Simulation summary

We ran ωB97M-V//ωB97X-D3(BJ) on the dissociative (e,2e) ionization of gas-phase Cu(PH3) to Cu⁺ and neutral PH3 (remark: not checked against measurements) and found that its thermochemical threshold energy at 0 K is 8.11 eV.